Simulation summary

formula, space group, case, method, bulk modulus [GPa], experiment
LiWO3, R-3c, on the lattice of LiOsO3, PBEsol, 205, -
stannic oxide, P3_221, -, SevenNet-0 (machine-learned potential), 19, "SnO2 (cassiterite, P42/mnm): bulk modulus 200 GPa (isothermal)"
InScLa2O6, P4/mmm, -, MACE-MPA-0 (machine-learned potential), 156, -
AlGa2P2As, P3m1, cell parameters taken from In2AlP2As, PBE, 32, -
NbW5, Cmmm, -, MACE-MPA-0 (machine-learned potential), 334, -
ordered ZnSe0.5Te0.5, P2, -, MACE-MPA-0 (machine-learned potential), 58, -
NbHf2CN2, I4mm, -, MACE-MPA-0 (machine-learned potential), 284, -
Co6YCeB4, P6/mmm, -, PBEsol, 228, -
In2BAlAs4, P3m1, -, PET-OMat-S (machine-learned potential), 61, -
TiGeO4, Cmmm, on the lattice of SnGeO4, PBEsol, 158, -
CoFe3B4, Pm, -, MACE-MPA-0 (machine-learned potential), 256, -
Ho2KRbS4, C2/m, -, PET-OMat-S (machine-learned potential), 44, -